Calculated properties

Q: What does rVV10 give for La replacing Ta (LaTa) (site 1 of 2) in 6R-Se2Ta (substitution level 1/8)?
A: The substitution energy is -0.62 eV.

Q: What does DFT-r2SCAN give for Hg replacing Cd (HgCd) in chalcopyrite CdP2Sn [I-42d, tetragonal] (substitution level 1/8)?
A: The substitution energy is 0.67 eV.